DFT results

Task: estimate the DFT-PBE result for rhombohedral Mg2SnSiO6 [R3] (+1.5% (0001) biaxial strain).
Answer: lowest optical phonon frequency at Γ (imaginary shown as negative) 183.1 cm⁻¹, one-third of the trace of the high-frequency dielectric tensor 3.650, n_avg (long-wavelength limit, mean over directions) 1.911 and birefringence n_∥ − n_⊥ relative to the optic axis -0.125

When unstrained TiO2 (anatase, I41/amd) is measured, the refractive index is 2.6 (at 589 nm, natural mineral). When unstrained TiO2 (rutile, P42/mnm) is measured, the electronic permittivity is 7.37 (weighted mean over directions).
Task: estimate the DFT-PBE result for TiO2-II [Pbcn] (+3% biaxial strain in the (010) plane, other dimensions held).
Answer: lowest optical phonon frequency at Γ (imaginary shown as negative) -95.17 cm⁻¹, one-third of the trace of the high-frequency dielectric tensor 7.655 and n_avg (long-wavelength limit, mean over directions) 2.767

Q: What does DFT-r2SCAN give for an atomically thin sheet of palladium ditelluride (under an in-plane biaxial strain of -2%)?
A: The lowest optical phonon frequency at Γ (imaginary shown as negative) is 64.39 cm⁻¹.

Q: What does MACE-MPA-0 (machine-learned potential) give for trigonal InAlPSb [P3m1]?
A: The lowest optical phonon frequency at Γ (imaginary shown as negative) is 53.97 cm⁻¹.

Task: estimate the DFT-PBEsol result for K2PdCl4 [P4/mmm] (+1.5% biaxial strain in the (001) plane).
Answer: lowest optical phonon frequency at Γ (imaginary shown as negative) 72.72 cm⁻¹

Task: estimate the DFT-r2SCAN result for monoclinic scandium indium aluminum nitride (Sc4InAlN6) [C2/m] (uniaxially strained by +2% along [001]).
Answer: lowest optical phonon frequency at Γ (imaginary shown as negative) 132.6 cm⁻¹, one-third of the trace of the high-frequency dielectric tensor 8.150 and n_avg (long-wavelength limit, mean over directions) 2.855

Q: What does PET-MAD-S 1.6 (machine-learned potential) give for half-Heusler TiPtGe (-0.5% (111) biaxial strain)?
A: The lowest optical phonon frequency at Γ (imaginary shown as negative) is 207.1 cm⁻¹.

Q: What does PET-OMat-S (machine-learned potential) give for orthorhombic Cu5Cl3Br2 [Immm]?
A: The lowest optical phonon frequency at Γ (imaginary shown as negative) is -73.20 cm⁻¹.

Task: estimate the PBE+SOC result for tetragonal Cd2SeTe [P-4m2] (-2.4% biaxial strain in (001), no Poisson relaxation).
Answer: lowest optical phonon frequency at Γ (imaginary shown as negative) 21.48 cm⁻¹

Task: estimate the PET-OMat-S+D3(BJ) (machine-learned potential) result for trigonal Al4Se3S [P3m1] (fixed Ga4Se3S cell).
Answer: lowest optical phonon frequency at Γ (imaginary shown as negative) 26.91 cm⁻¹

Q: What does MACE-MPA-0+D3(BJ) (machine-learned potential) give for orthorhombic W2S3Te [Imm2]?
A: The lowest optical phonon frequency at Γ (imaginary shown as negative) is 16.57 cm⁻¹.

Q: What does MACE-MPA-0 (machine-learned potential) give for AgCu2Sn [F-43m]?
A: The lowest optical phonon frequency at Γ (imaginary shown as negative) is 85.63 cm⁻¹.

Task: estimate the PBEsol+D3(BJ) result for trigonal Al2NP [P3m1] (-1% (0001) biaxial strain).
Answer: lowest optical phonon frequency at Γ (imaginary shown as negative) 138.1 cm⁻¹

Q: What does BLYP give for trigonal cadmium zinc telluride (CdZnTe2) [P3m1]?
A: The lowest optical phonon frequency at Γ (imaginary shown as negative) is 37.66 cm⁻¹.

Q: What does DFT-PBE give for CuPt-ordered InGaAs2 [R3m] (-1.5% (0001) biaxial strain)?
A: The lowest optical phonon frequency at Γ (imaginary shown as negative) is 45.60 cm⁻¹.

Q: What does DFT-PBEsol give for Ta2Br [C2/m]?
A: The lowest optical phonon frequency at Γ (imaginary shown as negative) is -44.52 cm⁻¹.

Task: estimate the DFT-PBEsol result for rhombohedral Al2PSb [R3m] (4 GPa).
Answer: lowest optical phonon frequency at Γ (imaginary shown as negative) 59.15 cm⁻¹

Q: What does DFT-r2SCAN give for cubic strontium titanium trioxide (uniaxially strained by +2% along [001])?
A: The lowest optical phonon frequency at Γ (imaginary shown as negative) is -173.1 cm⁻¹.

Q: What does MACE-MPA-0 (machine-learned potential) give for hexagonal Ge3Si [P63mc] (-2.4% biaxial strain in (0001), no Poisson relaxation)?
A: The lowest optical phonon frequency at Γ (imaginary shown as negative) is 57.26 cm⁻¹.

Task: estimate the DFT (LDA) result for Sc2GaAlO6 [Cm].
Answer: lowest optical phonon frequency at Γ (imaginary shown as negative) 83.82 cm⁻¹

Task: estimate the DFT-PBEsol result for γ-SnF2 [P41212].
Answer: lowest optical phonon frequency at Γ (imaginary shown as negative) 26.05 cm⁻¹, one-third of the trace of the high-frequency dielectric tensor 3.676, n_avg (long-wavelength limit, mean over directions) 1.917 and birefringence n_∥ − n_⊥ relative to the optic axis 0.005

Q: What does PET-OMat-S (machine-learned potential) give for hexagonal Pb3C2Ge [P63mc]?
A: The lowest optical phonon frequency at Γ (imaginary shown as negative) is 17.33 cm⁻¹.

Task: estimate the GFN1-xTB (tight binding) result for BN [P-6m2] (+4.5% biaxial strain in the (0001) plane).
Answer: lowest optical phonon frequency at Γ (imaginary shown as negative) 16.33 cm⁻¹

Task: estimate the SevenNet-0 (machine-learned potential) result for YIr2Si2 [I4/mmm] (at 9 GPa).
Answer: lowest optical phonon frequency at Γ (imaginary shown as negative) 100.7 cm⁻¹